Calculated properties

## La3LuN4 (Pm-3m)
PET-OMat-S+D3(BJ) (machine-learned potential) results
elastic Debye temperature: 407.8 K

## L12 PdAu₃ (#221)
PET-OMat-S (machine-learned potential) results
elastic Debye temperature: 153.0 K

## LuYO₃ (#12)
MACE-MPA-0+D3(BJ) (machine-learned potential) results
elastic Debye temperature: 381.1 K

## HfZr₂WO₈ (#115)
PET-OMat-S (machine-learned potential) results
elastic Debye temperature: 498.9 K